## (312) Zr2Mo3C5 surface [Cmcm, No. 63]
r2SCAN results
surface energy: 2.5 J/m2

## ThHf2O6 [C2/c], (31-1) surface
r2SCAN results
remark: about 0.9 eV less on a face of like energy
electron affinity at the semilocal level: 2.00 eV
semilocal ionisation potential IP = E_vac − E_V: 7.10 eV

## PdRuTe4 [P21/c, No. 14], slab: large
r2SCAN results
adsorption energy of OH calculated with the r²SCAN functional: 0.47 eV
adsorption energy of OOH calculated with the r²SCAN functional: 3.65 eV
adsorption energy of OH relative to that of OOH at the r²SCAN level: -3.19 eV

## Ta12VO33 [C2, No. 5]
r2SCAN results
mass density: 7.24 g/cm3
decomposition energy ΔE_d (compound minus competing phases): 25 meV atom⁻¹
atomisation energy per atom: 7.22 eV/atom
DOS(E_F): 0.18 per eV per atom

## (100) NaCu4Cd2Ga5 surface [P4/mbm, No. 127]
r2SCAN results
electron work function: 3.9 eV

## Tl31In(P2O7)8 [P3, No. 143]
r2SCAN results
ΔE_f: -1.8 eV/atom

## (101) ScPt2In2 surface [Pmmn, No. 59]
the study of adsorption in HSE06+D4 (starting from r²SCAN's structures) results
adsorption energy ΔE_H calculated with HSE06+D4: -0.60 eV
adsorption energy ΔE_S calculated with HSE06+D4: -2.03 eV
HSE06-D4 adsorption energy of H relative to that of S: 1.43 eV

## ZnCo2N2 [P-3m1, No. 164], isolated Cu impurity
r2SCAN results
copper heat of solution: 0.41 eV
enthalpy of solution of Cu at saturation: 0.61 eV
relaxation volume of the Cu solute: -0.9 Å3
ΔH_sol(saturation) − ΔH_sol(elemental reference): 0.20 eV